With rev-vdW-DF2, we obtain for the elementary step Ni(CO)₄* → Ni(CO)₃* + CO* on Ni-terminated δ-phase Ni₂Si(100) (b < a < c setting) (remark: this method puts whole depositions too far uphill) a reaction energy (each species adsorbed separately) of -1.90 eV.